First-principles data

[r2SCAN+rVV10] α-AlF3(01-12) with one extra AlF3 formula unit, reaction AlI3* → AlI3(g) at the added Al atom (originally bonded to 5 F), 1.92 nm² cell (remark: not checked against measurements; a state may be metastable): E_des(etch product) = 2.72 eV
[ωB97M-V/SMD//B3LYP-D4] reaction in water of the HF2⁻ anion with the silicon nitride model compound Si(NH2)3-NHSi(OH)3 to break the Si–N bond, 3 further explicit waters, etchant at 1 mol/L, associative path (remark: this method missed its lab check): Gibbs free energy of association of the separated reactants into the reactant complex at 25 °C = -2.6 kJ mol⁻¹, ΔG‡(TS1) vs. separated reactants (Si–F formation, 25 °C) = 19.9 kJ mol⁻¹, Gibbs free energy at 25 °C of adduct intermediate Int1 referenced to the infinitely separated reactants = -26.2 kJ mol⁻¹, Gibbs free energy change from the isolated reactants to the second transition state (involving 2 H transfers) at 25 °C = 21.8 kJ mol⁻¹, ΔG of the second intermediate vs. separated reactants (adduct, 25 °C) = -17.4 kJ mol⁻¹, G_rel of the 3rd TS (H transfer, T = 25 °C, zero at separated reactants) = -1.7 kJ mol⁻¹
[r2SCAN] GaP, O interstitial migration, path: the lowest for long-range travel, charge 0 (remark: not checked against measurements): ΔP_min, lowest principal value of the transition-state elastic dipole tensor less the orientational average of the ground-state one (P > 0 for expansion) = -3.5 eV, intermediate principal value of the saddle-point elastic dipole tensor relative to the orientation-averaged ground state (positive = expansive) = 0.5 eV, highest principal value of the activation elastic dipole tensor (saddle point minus orientation-averaged ground state, positive for expansion) = 1.8 eV
[PBEsol ΔSCF on r2SCAN+rVV10 geometries] a-Si3N4 with 4.3 NH2/nm² and 4.3 NH/nm², C atom (in CO; bonded to O, and to N and Si of the surface) of reacted CO (inserted into a surface Si-N bond), coverage 0.86 per nm² (remark: its lab check passed, but had no case like this; one small patch, and a learned potential made the glass; the surface is metastable, as it has a lower form; other products may be lower; less sure, as electrons probably drifted into a level that the hole pulls down): C 1s core-electron binding energy (CEBE) from the adsorbate-free substrate's vacuum level on a scale anchored to one measured line = 290.52 eV